First-principles data

Q: What does r²SCAN give for Sr2CuZn (R3m) (cell parameters taken from Sr2PtZn) (remark: without LO-TO splitting)?
A: The highest zone-center phonon is 155 cm⁻¹.

Q: What does GW (G0W0 from HSE06) give for SiBr2Cl (C2/m) (at 1.5 GPa)?
A: The calculated smallest direct gap is 7.099 eV.

Q: What does HSE give for TaNb2Mn (Immm) (remark: without LO-TO splitting)?
A: The highest zone-center phonon is 282 cm⁻¹.

Task: estimate the TM result for Zr6CSb (R-3) (cell parameters taken from Ti6CSb).
Answer: density of states within about 0.2 eV of the Fermi level 0.778 states/eV per atom